Simulation summary

## rutile-type zirconium oxide, O-site F, 25% F
r2SCAN meta-GGA results
lattice constant a: 5.098 Å
lattice constant c: 3.131 Å
mean distance from the doped site to its 3 nearest neighbours: 2.299 Å
change in volume per atom: 4.983 %

## yttrium scandium gallium nitride Y₂Sc₂GaN₅ in R3m, no. 160, Sc-site Pb (site 2 of 2), 1 in 6
r2SCAN meta-GGA results
lattice constant a: 3.312 Å
lattice constant c: 39.71 Å
mean distance from the doped site to its 6 nearest neighbours: 2.463 Å
change in volume per atom: 2.611 %